Computed values

1. ordered Cs0.5Na2.5Bi [P3m1], neutral Na on the Bi site (NaBi) (11-fold site), 32-site supercell: LDA (VWN) total magnetization of the cell 0.001 Bohr magnetons, maximum local spin moment 0.000 Bohr magnetons
2. Ti2CrCN2 [Immm], (001) facet, d_slab = 13.3 Å: HSE06 hybrid DFT (remark: doubtful: it includes the strain energy of another functional's geometry) γ_surf 2.91 J/m²
3. vanadium tin tantalum selenide (VSn2TaSe8) [P2/m]: HSE06+D3(BJ) calculated VBM–CBM gap 0.00 eV
4. Zr-Ni-Zn compound Zr2NiZn3, thin film exposing the (10-10) face, around 9 Å in thickness, indices relative to the ordered structure's axes, outermost Zn exchanged for Ag: HSE06 hybrid DFT (remark: doubtful) work function φ 3.68 eV
5. Rb-Li-Ac-Bi compound RbLi2AcBi2 [P-3m1], (11-20) facet, d_slab = 9.8 Å: HSE03 calculated VBM–CBM gap 0.92 eV
6. Ca-La-Zn compound CaLa2Zn [P4mm], neutral La vacancy defect (VLa) (13-fold site), vs. pure elements, 32 atoms/cell: r2SCAN+D3(BJ)-ATM+SOC (remark: doubtful: it includes the strain energy of another functional's geometry) E_form 1.77 eV
7. Cr-Ir compound CrIr5 [P-62m], (10-10) facet, d_slab = 16.2 Å: HSE06 hybrid DFT (remark: doubtful: the cells may be in different spin or electronic states, so their differences needn't come from the stated change) electronic density of states near the Fermi level (within about 0.2 eV) 0.747 states/eV per atom
8. TiIn [Pmma]: HSE06 hybrid DFT electronic density of states near the Fermi level (within about 0.2 eV) 0.667 states/eV per atom
9. Ta-Nb-W compound Ta2NbW3 [C2/m], Mo dopant on a Ta site (MoTa) (site 2 of 3), 1 of 12 replaced: r2SCAN+SOC (remark: doubtful: it includes the strain energy of another functional's geometry) energy of substitution -0.08 eV
10. Sr3CaAl8 [P3m1], La substituting for Sr (next to 12 Al and 4 Sr), 1 in 9: PET-MAD-S 1.6 (machine-learned potential) energy of substitution -0.86 eV
11. Ti3Zn2N [P4132], (001) surface, 10.1 Å film: PET-MAD-S 1.6 (machine-learned potential) γ_surf 2.40 J/m²
12. ordered PbS0.2Se0.8 [I4/m]: HSE06 hybrid DFT calculated largest energy gap near the Fermi level 0.695 eV, calculated electronic gap between occupied and empty levels 0.695 eV